V5W4Mn in P4/mmm by r2SCAN => average Bader charge of V 0.71 e, average Bader charge of W -0.77 e, average Bader charge of Mn -0.46 e
monoclinic K2CoCl2F4 in #12 by r2SCAN+U shifted to the HSE06 gap => refractive index n_b at 589 nm 1.74, n at 589 nm along the indicatrix axis 8° from the crystallographic c axis 1.75, refractive index at 589 nm nearly normal to the bc plane 2.35